Crystal  Symmetry  Functional  Remark  Result
Fd-3m Bi2Ir2O7(110) on P-4m2 AlInAs2(100) [zincblende (110)]  -  r²SCAN+rVV10  this method failed a lab check: work of separation  work per unit area to separate the interface into two free surfaces 1.80 J/m2
LiCu₄ (121)  I4/m  r2SCAN  -  vacuum work function 4.2 eV
Pb(111)/Mg-terminated KMgF₃(001) (cubic perovskite structure) interface  -  r²SCAN+rVV10 with HSE06 band edges  -  Ec − EF at the interface 4.28 eV
film of KCl(100) on ZnSnSb₂(100)  -  r²SCAN+rVV10  -  work per unit area to separate the interface into two free surfaces 0.115 J/m2; shortest film–substrate distance 3.56 Å; interface dipole -0.152 eV